Simulation summary

Compound  System  Functional  Remark  Core-level O 1s binding-energy shift (relative to its element's mean in the defect-free film) [eV]
non-crystalline InGaZnO4 formed by cooling at 3 kelvin per picosecond  O atom (neighbours Zn at 1.96 Å (which has 4 O), Zn at 2.02 Å (4 O), Zn at 2.09 Å (4 O), In at 2.20 Å (6 O)), quenched, defect-free, sample ID 7  r2SCAN ΔSCF  not checked against measurements; a learned potential made the glass  -0.10